Within TASK, tetragonal Ag$_{4}$HfTe$_{4}$ in I$\bar{4}$2m is found to have a calculated excess of the least direct gap over the band gap in TASK of 0.32 eV.